Computed values

* CoCs2S3 (space group C2/m, No. 12), element: Cs: r2SCAN average binding energy of interstitial Cs 1.80 eV atom⁻¹, volumetric strain ΔV/V0 due to filling with Cs 14.2 %, ΔE vs. competing phases (Cs-filled host) 53 meV per atom
* RbAsF6 (space group R-3): diffusion Monte Carlo on cohesion (with LDA's fixed nodes) cohesive energy E_coh from diffusion quantum Monte Carlo 3.82 eV atom⁻¹
* AsCs2H6Ru (space group P-3m1, No. 164): r2SCAN average volume per atom 17.6 Å³ per atom
* Ba2Sr(PO4)2 (space group R-3m): r2SCAN net spin moment 0.00 μ_B/atom
* CoCuOsTi3 (space group P3m1, No. 156): r2SCAN calculated band gap 0.00 eV
* Ba3Ni2NbO9 (space group R3m): r2SCAN+U max. atomic moment 2.03 μB, μ0M 0.17 T
* Sc6ZnAlO2 (space group Fm-3m): r2SCAN net spin moment 0.00 μ_B/atom
* C2MoTi (space group R-3m, No. 166): r2SCAN modulus of rigidity 219 GPa, Young's modulus 531 GPa
* FeNiO6Sr2 (space group P4/mmm, No. 123): r2SCAN heat of formation -2.05 eV atom⁻¹
* CsGe2InTe6 (space group P1, No. 1): HSE06 calculated minimum vertical gap between the valence and conduction bands 1.74 eV
* ditellurium bromide (space group Pmmn, No. 59): r2SCAN calculated minimum vertical gap between the valence and conduction bands 1.08 eV
* C3Cr2Gd2 (space group C2/m, No. 12): r2SCAN modulus of rigidity 68 GPa, Young's modulus 177 GPa
* CrO(AsO4) (space group P4/n): r2SCAN+U net spin moment 0.14 μ_B/atom
* AlBiMg2S5 (space group P3m1, No. 156): a fit to the RPA's screening (on r2SCAN's bands) inverse screening radius 1.22 Å⁻¹
* CaCo2Si4Zr3 (space group Cm, No. 8): r2SCAN average volume per atom 16.6 Å³ per atom
* FeLaO6Th2 (space group R-3m, No. 166): r2SCAN+U heat of formation -3.54 eV atom⁻¹
* Ge2Hg3Se8Tl2 (space group P222, No. 16): HSE06 calculated band gap 1.78 eV
* SrIn4 (space group C2/m): r2SCAN heat of formation -0.29 eV atom⁻¹
* CCl2KO3Tl3 (space group Pm, No. 6): r2SCAN+rVV10 incompressibility 26 GPa
* GaH6K2Na (space group Fm-3m, No. 225): HSE06 calculated minimum vertical gap between the valence and conduction bands 2.50 eV
* cubic elpasolite Cs2F6GdNa: PBE average volume per atom 19.9 Å³ per atom
* CsFe3Sb5 (space group P6/mmm, No. 191): the learned potential PET-OMATPES, at its own relaxed structure and not DFT's volume V from ML-potential-only geometry optimization 27.32 Å³ per atom, formation energy E_f from a purely MLIP-based relaxation -0.094 eV atom⁻¹, ΔE_hull from MLFF-only structural relaxation 61 meV per atom
* rock-salt cesium bromide: HSE06 calculated minimum vertical gap between the valence and conduction bands 5.46 eV [measured: CsBr (Pm-3m): band gap 7.3 eV]
* I2LiMn2N (space group I4mm, No. 107): r2SCAN heat of formation -0.73 eV atom⁻¹